[r²SCAN] ZrCo4Pd (F-43m): density of states within about 0.4 eV of the Fermi level = 1.023 states/eV per atom, spin polarisation near the Fermi level = -63.06 %, largest spin moment on one atom = 1.819 μB
[HSE06] Sn₃AlCa₄ (C2/c), Sc replacing Ca (Sc_Ca), 1 in 16: density of states within about 0.4 eV of the Fermi level = 0.237 states/eV per atom
[HSE06] ScRhGaAl4 (P4/mmm), neutral Ga interstitial, 28-atom cell (remark: doubtful: a label or description may not fit the structure that was computed): density of states within about 0.4 eV of the Fermi level = 0.294 states/eV per atom
[GGA-PBEsol] Ga₂ZnAuCa (Imm2), neutral Au on the Ga site (Au_Ga) (4-fold site), 25-atom cell: density of states within about 0.4 eV of the Fermi level = 0.398 states/eV per atom
[GGA-PBEsol] PtZrSe₂Te₂ (P3̄m1), Cr replacing Pt (Cr_Pt), 1 in 4: density of states within about 0.4 eV of the Fermi level = 0.341 states/eV per atom, spin polarisation near the Fermi level = 8.46 %, net spin moment of the cell = 2.687 μB, largest spin moment on one atom = 3.331 μB
[rSCAN] L12 Rh₃Nb: density of states within about 0.4 eV of the Fermi level = 0.600 states/eV per atom
[HSE06] ZnCu₂GeSTe₃ (Cm), Hg replacing Zn (Hg_Zn), 1 in 4: density of states within about 0.4 eV of the Fermi level = 0.015 states/eV per atom
[GGA-PBEsol] Al₆Cu₂Mo (P3̄m1), Fe replacing Mo (Fe_Mo), 1 in 4: density of states within about 0.4 eV of the Fermi level = 0.461 states/eV per atom, spin polarisation near the Fermi level = -11.37 %, net spin moment of the cell = 1.813 μB, largest spin moment on one atom = 1.536 μB
[HSE03] Y₅CN₄ (R3̄m): density of states within about 0.4 eV of the Fermi level = 0.177 states/eV per atom
[GGA-PBEsol] Pd₆PtRh (P4/mmm), Co replacing Pd (Co_Pd) (next to 8 Pd, 2 Pt and 2 Rh), 1 in 24: density of states within about 0.4 eV of the Fermi level = 1.572 states/eV per atom, spin polarisation near the Fermi level = -8.09 %, largest spin moment on one atom = 2.202 μB
[LDA (VWN)] Ni₂Ce (Fd3̄m), La replacing Ce (La_Ce), 1 in 8: density of states within about 0.4 eV of the Fermi level = 1.976 states/eV per atom
[r²SCAN] MgScCuZn (F-43m), neutral Zn-on-Cu antisite, 32-atom cell: density of states within about 0.4 eV of the Fermi level = 0.445 states/eV per atom